Calculated properties

| crystal | space group | case | functional | calculated direct band gap [eV] |
|---|---|---|---|---|
| monoclinic Au₂AsPO₈ | C2 | biaxial ε_∥ = +0.5%, (001) plane | HSE06@PBE | 3.519 |